Calculated properties

compound & system & method & remark & result \\
\hline
HfO$_{2}$-on-germanium system with (001) substrate orientation & model's 72 Ge atoms bonded to four Ge in the Ge in a stack & PBEsol on HSE06 geometries & atoms' shifts narrowly missed their lab check; one small model of the interface & mean initial-state Ge 2p BE shift vs. the mean line inside the Ge -0.03 eV; lowest initial-state shift ΔE$_{B}$ of the Ge 2p level relative to its mean in the interior of the germanium -0.24 eV; highest Ge 2p core-level binding-energy shift without final-state effects, measured from the mean line inside the germanium 0.21 eV \\
SiO2 on Si0.5Ge0.5(001) strained to Si & model's 8 Ge atoms bonded to three Si and one Ge in the Si0.5Ge0.5 in a stack & PBEsol on HSE06 geometries & atoms' shifts narrowly missed their lab check; one small model of the interface; the alloy is an ordered stand-in & site-averaged Ge 2p XPS binding energy shift from the mean peak position inside the Si$_{0.5}$Ge$_{0.5}$ (initial-state approximation) -0.15 eV; initial-state Ge 2p XPS shift (minimum, referenced to the average peak position inside the Si$_{0.5}$Ge$_{0.5}$) -0.29 eV; maximum germanium 2p binding-energy shift neglecting final-state relaxation, relative to the Si$_{0.5}$Ge$_{0.5}$-interior mean -0.02 eV \\